formula  space group  theory  work function Φ [eV]
YRhGa (100) surface  Pnma, no. 62  r2SCAN meta-GGA  2.8
Os$_{3}$Sn$_{7}$ (110) surface  Im$\bar{3}$m, no. 229  r2SCAN meta-GGA  4.4